Q: What does rev-vdW-DF2 give for the reaction SiH(CH3)3* → Si(CH3)3* + H* on Ru(0001) precovered with 1.3 hfac per nm² (1.59 nm² cell, hfac: hexafluoroacetylacetonate) (remark: this method missed its lab check on clean surfaces' barriers; any barrier to entering the layer is left out; no saddle was found on the path)?
A: The barrier along the proposed path, relative to the gas-phase reactant is -1.26 eV.

Q: What does r²SCAN+rVV10//rev-vdW-DF2 give for iodine transfer from SiI3N(CH3)2* to the Sc/Si-terminated ScSi(010) surface (c < a < b axis convention) to give SiI2N(CH3)2* and I* (remark: the same calculation in rev-vdW-DF2 missed its lab check; it probably has a faster way to split; no saddle, as the path falls straight to the products; a reactant or product has no intact minimum)?
A: The barrier along the proposed path, relative to the gas-phase reactant is -1.28 eV.

Task: estimate the rev-vdW-DF2 result for SiH3N(CH3)2* → SiH2N(CH3)2* + H* over Si-terminated NbSi2(10-12) in the presence of 3.9 N(CH3)2 per nm² (in-plane cell area 1.53 nm²) (remark: this method missed its lab check on clean surfaces' barriers; the layer rearranges into a higher form than its reference, and a lower one may exist; getting through the layer probably has a higher barrier; no saddle, as the path falls straight to the products; the top lies below the separated reactants or products).
Answer: barrier along the proposed path, relative to the gas-phase reactant -0.42 eV

Q: What does rev-vdW-DF2 give for the reaction Al(EtCp)(CH3)2* → Al(CH3)2* + (EtCp)* on Al-terminated NiAl(100) (remark: this method missed its lab check; no saddle, as the path falls straight to the products)?
A: The barrier along the proposed path, relative to the gas-phase reactant is -2.70 eV.

Task: estimate the RPBE//rev-vdW-DF2 result for *SiH2(CH3)2 → *SiH(CH3)2 + *H over Ni(111) (remark: it probably has a faster way to split; no saddle was found on the path).
Answer: barrier along the proposed path, relative to the gas-phase reactant 0.23 eV

Task: estimate the r²SCAN+rVV10//rev-vdW-DF2 result for the splitting of Si3H8* into SiH3SiH2* and SiH3* on the silicon-terminated (10-12) face of TaSi2 already carrying 15.7 adsorbed fluorine atoms per square nanometer (in-plane cell area 1.53 nm²) (remark: the same calculation in rev-vdW-DF2 missed its lab check on clean surfaces' barriers; the layer has a lower arrangement that the search missed; the surface itself rearranges; counts from the reactant's rearranged layer; the search may have missed a lower arrangement of the layer; may include a further rebuilding of the surface; no saddle, and the path may rise further).
Answer: barrier along the proposed path, relative to the gas-phase reactant 2.36 eV

Q: What does RPBE//rev-vdW-DF2 give for the reaction Cu(iPr-amd)* → Cu* + iPr-amd* on Al-terminated θ-CuAl2(001) precovered with 16.4 H per nm² (1.83 nm² cell, iPr-amd: N,N'-diisopropylacetamidinate) (remark: the surface itself rearranges; the layer rearranges into a higher form than its reference, and a lower one may exist; may include a further rebuilding of the surface; the barrier may be far too high, as the top wasn't joined to the reactant; any barrier to entering the layer is left out; no saddle, as the path falls straight to the products)?
A: The barrier along the proposed path, relative to the gas-phase reactant is -0.40 eV.

Task: estimate the r²SCAN+rVV10//rev-vdW-DF2 result for RhF6(a) → RhF5(a) + F(a) on the Rh(111) surface with a preadsorbed oxygen density of 9.9 atoms/nm² (in-plane cell area 1.01 nm²) (remark: the same calculation in rev-vdW-DF2 missed its lab check on clean surfaces' barriers; the barrier may be too high, as the path starts above the reactants' lowest state; the energy of spin polarization is rev-vdW-DF2's; the layer rearranges into a higher form than its reference, and a lower one may exist; the search may have missed a lower arrangement of the layer; any barrier to entering the layer is left out; no saddle was found on the path; the slab's lower magnetic state isn't used).
Answer: barrier along the proposed path, relative to the gas-phase reactant -1.87 eV

Task: estimate the rev-vdW-DF2 result for the reaction Ti(CH3)2Cp2* → Ti(CH3)Cp2* + CH3* on Si-terminated C54-TiSi2(111) precovered with 5.5 I per nm² (in-plane cell area 1.82 nm²) (remark: this method missed its lab check on clean surfaces' barriers; any barrier to entering the layer is left out; no saddle, and the path may rise further).
Answer: barrier along the proposed path, relative to the gas-phase reactant -0.41 eV

Task: estimate the r²SCAN+rVV10//rev-vdW-DF2 result for the reaction Sc(Me-amd)Cp2* → Sc(Me-amd)(Cp)* + (Cp)* on Al/Sc-terminated Al3Sc(111) precovered with 6.9 H per nm² (2.03 nm² cell, Me-amd: N,N'-dimethylacetamidinate) (remark: the same calculation in rev-vdW-DF2 missed its lab check on clean surfaces' barriers; the search may have missed a lower arrangement of the layer; the barrier may be far too high, as the top wasn't joined to the reactant; any barrier to entering the layer is left out; no saddle, as the path falls straight to the products).
Answer: barrier along the proposed path, relative to the gas-phase reactant -0.15 eV

Task: estimate the optB88-vdW//rev-vdW-DF2 result for the elementary step H2O2* → 2 OH* over Mo(110) in the presence of 2.3 coadsorbed acac ligands per nm² (1.75 nm² cell, acac: acetylacetonate) (remark: the same calculation in rev-vdW-DF2 missed its lab check on clean surfaces' barriers; the layer has a lower arrangement that the search missed; no saddle, as the path falls straight to the products; a reactant or product has no intact minimum).
Answer: barrier along the proposed path, relative to the gas-phase reactant -0.96 eV